Calculated properties

| Crystal | Space group | System | Functional | Remark | Result |
|---|---|---|---|---|---|
| surface reaction Ir(hfac)(CO)2* -> Ir(hfac)(CO)* + CO* over the (211) facet of Ir precovered with 2.2 Si per nm² | - | 1.82 nm² cell, hfac: hexafluoroacetylacetonate | r²SCAN+rVV10//rev-vdW-DF2 | the same calculation in rev-vdW-DF2 missed its lab check on clean surfaces' barriers; it binds differently on the clean surface; the top lies below the separated reactants or products | transition-state destabilization relative to the clean surface, both energies referenced to the gas (positive = less stable) 0.76 eV |
| CH3CH(CH3)OH(ads) → CH3CH(CH2)OH(ads) + H(ads) on Ru(0001) at a CO precoverage of 9.8 nm⁻² | - | 1.02 nm² cell | r²SCAN+rVV10//rev-vdW-DF2 | the same calculation in rev-vdW-DF2 missed its lab check on clean surfaces' barriers; any barrier to entering the layer is left out | transition-state energy relative to the gas-phase reactant -0.25 eV |
| amorphous In-Ga oxide (In:Ga = 1:1) | - | O atom (bonded to 2 In and 1 Ga; 2.77 Å from the defect) at an O vacancy with one H 2.1 Å away (charge -1; as H on metal; the missing O was bonded to 1 In and 2 Ga; the metals nearest to the vacant site are Ga at 1.4 Å, In at 1.7 Å, Ga at 2.5 Å, Ga at 3.4 Å and Ga at 3.4 Å) | LAK on r²SCAN geometries | such values missed their lab check; a learned potential made the glass; the structure isn't a minimum in HSE06; metals trap two of the electrons, and in HSE06 such forms are almost never as stable as charge +1 | oxygen-17 quadrupolar coupling C_Q 5.94 MHz |
| indium gallium oxide (amorphous, 1 In per 2 Ga) | - | O atom (bonded to 2 In and 2 Ga; 3.17 Å from the defect) at an O vacancy (charge 0; the missing O was bonded to 3 Ga; nearest metals Ga at 1.6 Å, Ga at 1.7 Å, Ga at 2.3 Å, Ga at 2.9 Å and Ga at 3.1 Å) | r²SCAN | such values missed their lab check; a learned potential made the glass | oxygen-17 quadrupolar coupling C_Q 2.06 MHz; quadrupole asymmetry parameter η 0.73 |
| ScN (scandium mononitride) | Fm-3m | in tension along [111], other stresses relaxed | r²SCAN | past the first instability in r2SCAN; on a coarse k-mesh that may miss the band edges | bandgap at the r2SCAN peak stress 0.00 eV |
| amorphous-phase GeSe | - | reaction Ge-Se + NH3 → Ge-NH2 + H-Se of one molecule with one Ge-Se bond, at one 2.4 Å bond picked as typical, with the attacked Ge bonded to 2 Se and 2 Ge, and the leaving Se to 2 Ge at an angle of 96° to the bond | rev-vdW-DF2 on r²SCAN+rVV10 geometries | not checked against measurements; a learned potential made the glass; other bonds change too | E(pre-reaction complex) − E(empty glass) − E(free molecule) -0.21 eV |
| diamond (carbon) | - | As_C–C_i center, charge +2, spin 1/2, about Cs symmetry, nucleus: C with 4 C at 1.48 to 1.58 Å, 2.2 Å from the atom with the most spin, mean of 2 alike | PBEsol on HSE06 geometries | - | A_iso(¹³C) 23.4 MHz; b(¹³C) (where A∥ = a + 2b) 2.31 MHz; ∫(ρ↑ − ρ↓) dV over the atom's Voronoi cell 0.019 electrons |
| HF attack on a Ga(OH)2(H2O)-AsH2 cluster representing GaAs with Ga–As bond rupture in aqueous medium | - | 6 further explicit waters, etchant at 1 mol/L, a path on which the metal first binds the new group | PBE0-D3(BJ)/SMD//B3LYP-D4 | this method missed its lab check; in ωB97M-V/SMD it lies below a neighboring minimum, so is no barrier from that side; includes the metal's uptake of water; the metal may hold too few waters | ΔG‡ for Ga-As bond cleavage via TS3 measured from the separated reactants at 25 °C 6.9 kJ mol⁻¹ |
| reaction Ti(cyclo[CCHCHCHCH])(CH3)2(Cp)* → Ti(CH3)2(Cp)* + cyclo[CCHCHCHCH]* on Si/Ti-terminated C54-TiSi2(131) (axes a < b < c) | - | - | r²SCAN+rVV10//rev-vdW-DF2 | the same calculation in rev-vdW-DF2 missed its lab check; an adsorbate's ring lies on the surface, and has nearly left its metal | activation barrier relative to the adsorbed reactant 1.05 eV |
| amorphous phase of In-Ga-Zn-O with 2:3:1 cation stoichiometry | - | O atom (neighbours Ga at 1.88 Å (which has 4 O), Zn at 1.94 Å (4 O), In at 2.33 Å (5 O); 1.53 Å from the defect) at an O vacancy (charge +2; the missing O was bonded to 2 In, 1 Ga and 1 Zn; nearest metals Ga at 1.7 Å, Zn at 2.1 Å, In at 2.4 Å, In at 2.5 Å and In at 3.5 Å), 1 eV broadening, energy scale calibrated to ZnO's measured peak | r²SCAN with half a core hole | such values missed their lab check; a learned potential made the glass; includes a lasting rearrangement of the glass | O K-edge onset energy (σ = 0.25 Mb) 531.51 eV; spectral centroid Ec of the oxygen K-edge absorption in the range 528 to 548 eV 538.04 eV; photon energy of the 1st of 3 absorption maxima at the oxygen K edge 534.3 eV; energy of the 2nd of 3 maxima in the oxygen K-edge X-ray absorption spectrum 535.9 eV; O K-edge XAS peak energy E_peak (3rd of 3) 540.8 eV |
| Ga monomer on monolayer MoS2 | - | - | transition-state theory on rev-vdW-DF2 with r²SCAN+rVV10's prefactor | the same calculation in r2SCAN+rVV10 missed its lab check on barriers; the program warned about an electronic state | jump rate per path along the easiest diffusion direction at 25 °C 8.2e+10 s⁻¹; jump rate per path along the easiest diffusion direction at 100 °C 1.9e+11 s⁻¹ |
| amorphous In-Ga-Zn oxide (In:Ga:Zn = 10:1:1) | - | O atom (neighbours In at 2.11 Å (which has 5 O), In at 2.17 Å (5 O), In at 2.17 Å (6 O), In at 2.18 Å (6 O)), defect-free, quenched sample 6, 1 eV broadening, energy scale calibrated to ZnO's measured peak | r²SCAN with a full core hole | such values missed their lab check; a learned potential made the glass | O K-edge onset energy (σ = 0.25 Mb) 531.97 eV; spectral centroid Ec of the oxygen K-edge absorption in the range 528 to 548 eV 538.43 eV; photon energy of the 1st of 4 absorption maxima at the oxygen K edge 533.9 eV; energy of the 2nd of 4 maxima in the oxygen K-edge X-ray absorption spectrum 537.8 eV; O K-edge XAS peak energy E_peak (3rd of 4) 539.9 eV; photon energy of the 4th of 4 absorption maxima at the oxygen K edge 545.4 eV |
| β-phase Ga2O3 (C2/m) at a doping level of 1.6×10²¹ cm⁻³ (Te substituting for 4.17% of the Ga atoms) | - | periodic array of neutral dopants, site beside 6 O, at the undoped r2SCAN lattice, site symmetry m, no spin-orbit coupling | r²SCAN | not checked against measurements; another form is close in energy, and other methods may prefer it | net magnetic moment per dopant 1 Bohr magnetons; local magnetization on Te 0.49 Bohr magnetons; local magnetic moment on the neighbors of Te 0.27 Bohr magnetons |
| AlN(0001) surface with 3/4 of the topmost Al atoms terminated by OH and the remaining 1/4 by H2O | - | Si atom (bonded to 4 Cl, and to O of the surface) of intact adsorbed SiCl4, coverage 1.00 per nm² | PBEsol ΔSCF on r²SCAN+rVV10 geometries | its lab check passed, but had no case like this; the slab has an unscreened polarization field; the surface is metastable, as it has a lower form; partly dissociated, with a bond stretched by over 18%; the slab's own field lowers the top's lines by roughly 0.55 eV against the substrate's; a bond of the surface opens | BE(Si 2p3/2) relative to E_vac of the surface prior to adsorption (single-line experimental calibration) 107.76 eV |
| α-cristobalite SiO2(101) with a single-silanol surface concentration of 4.9 × 10¹⁴ cm⁻² | - | reaction O-W(NtBu)2(NMe2)* + H2O2 → O-W(NtBu)2(OOH)* + HNMe2 (co-reactant's ligand exchange; following O-H* + W(NtBu)2(NMe2)2 → O-W(NtBu)2(NMe2)* + HNMe2; the grafted W is bonded to one O of the surface), 1.63 nm² cell | r²SCAN+rVV10 | charges from the smooth valence density | Bader partial charge q of the W reaction center in the transition state 2.54 e; Bader partial charge q of the N reaction center in the transition state -1.23 e |
| interstitial H near the interface of SiO2 on Si0.5Ge0.5(001) strained to Si | - | 0.9 Å into the amorphous SiO2 from interface 2, bonded to 1 O at charge +1, bonded to 1 Si at charge -1, Fermi level at the VBM of Si0.5Ge0.5, against H2 molecules | HSE06 | one site in one model; not checked against measurements | ΔEf, charge state +1 1.02 eV; ΔEf, charge state -1 1.72 eV |
| silicon impurity at the CSL Σ5 (210)[001] symmetric tilt boundary in fcc aluminum | - | most stable interstitial site, one solute atom per 0.89 nm² | r²SCAN | this method missed its lab check | dopant or impurity segregation energy, bulk Al substitutional site as zero (negative if trapped) -0.31 eV |
| self-trapped holes (a peroxide at charge +2) in amorphous In-Ga-Zn oxide (In:Ga:Zn = 1:1:2) | - | charge +2, as a peroxide ion, with O bonded to Zn at 2.10 Å, In at 2.18 Å, and O bonded to Ga at 2.02 Å, Zn at 2.03 Å, Zn at 2.41 Å | r²SCAN | a learned potential made the glass | O–O bond distance 1.502 angstrom; highest harmonic frequency from a partial Hessian of the defect atoms only 805 1/cm; average partial charge of that oxygen from Bader analysis -0.70 e |
| hexagonal La2O3 | P-3m1 | Co on La's site, net spin 3 μB at charge -1 and 2 μB at charge -2, in a metastable form at charge -2 | r²SCAN | it has rearranged away from the named sites; the carrier changes its orbital on the way; a real capture probably passes through an excited state; one vibration describes it poorly; the host also self-traps holes; such barriers missed their lab check, and real ones can be far lower | classical activation energy for hole capture at charge -2, from the CC diagram 1.41 eV |
| Mg-doped polar orthorhombic HfO2 (Pca2₁) with Mg on 3.12% of cation sites and charge-compensating vacancies on 1.56% of O sites | - | clamped to the polar phase's (001) plane at +2% biaxial strain, in its own lowest orientation, one quasi-random Hf31MgO63 cell | PBEsol | not checked against measurements | min(apc, bpc, cpc) 4.960 angstrom; pseudocubic lattice parameter bpc, with apc ≤ bpc ≤ cpc 5.116 angstrom; longest pseudocubic lattice parameter 5.325 angstrom |
| vapor-phase conversion of RuOF4 and SiH2I2 into RuOF3I and SiH2FI by exchange of ligands | - | - | ωB97X-D3(BJ) | - | entropy of activation at 298 K and 1 bar (singlet pathway, from separated reactants) -174.5 J/(mol K); ΔZPVE from the separated reactants to the singlet TS 1.3 kJ mol⁻¹ |
| single adatom of Ru at a step of type A (square microfacet) on Os(0001) | - | - | transition-state theory on RPBE with r²SCAN+rVV10's prefactor | the same calculation in r2SCAN+rVV10 missed its lab check on barriers | Γ_hop per path for step descent at 25 °C 0.051 s⁻¹; Γ_hop per path for step descent at 100 °C 32 s⁻¹; Γ_hop per path for step descent at 250 °C 51000 s⁻¹; Γ_hop per path for step descent at 400 °C 3e+06 s⁻¹ |
| adsorbate-free Ta(110) | - | reaction MoCl4* → MoCl3* + Cl* (further dissociation; following MoCl5 → MoCl4* + Cl*; the grafted Mo is bonded to four Ta of the surface), 1.23 nm² cell | r²SCAN+rVV10 | not checked against measurements; a lower path may exist; the starting surface has a lower form | forward activation energy 0.12 eV |
| the gas-phase insertion SiH(CH3)3 + GeH2 → CH3GeH2SiH(CH3)CH3 | - | - | ωB97X-D3(BJ) | - | reacting Si-C bond length in reactant 1 1.87 angstrom; Si-C Mayer BO (reacting bond, reactant 1) 1.11; first reactant's Hirshfeld charge on silicon 0.36 e |